Calculated properties

r2SCAN with HSE06 band edges predicts that Si_Al in luzonite Ga0.75Al0.25As (space group P-43m) (ordered alloy, chemical potentials referenced to the elemental phases) (remark: not checked against measurements) has a formation energy with the Fermi level at midgap of 1.33 eV and a most stable charge state with the Fermi level at midgap of 1 e.
r2SCAN with HSE06 band edges predicts that Mn_i in cubic ordered ZnSe0.25S0.75 (space group P-43m) (ordered alloy, chemical potentials referenced to the elemental phases) (remark: a lower state may be missing; not checked against measurements) has a formation energy with the Fermi level at midgap of 1.29 eV and a most stable charge state with the Fermi level at midgap of 2 e.
HSE gives Be_Ge in triclinic ordered GeSe0.25S0.75 (space group P-1) (ordered alloy, Wyckoff site 2i with 3 S neighbors at an average distance of 2.44 Å, chemical potentials of the pure elements) (remark: a lower state may be missing; not checked against measurements) a formation energy with the Fermi level at midgap of -1.00 eV, a most stable charge state with the Fermi level at midgap of 0.00 e and a formation energy in the 0 charge state with the Fermi level at the valence band maximum of -1.00 eV.
r2SCAN with HSE06 band edges predicts that Er on Al's site in YAG (Y3Al5O12) (space group Ia-3d) (on the 16a site with 6 O neighbours at a mean 1.92 Å, with the pure elements as reservoirs) (remark: not converged with the cell's size; the guest's 4f shell is frozen; not checked against measurements) has a formation energy with the Fermi level at midgap of -0.11 eV and a most stable charge state with the Fermi level at midgap of 0.00 e.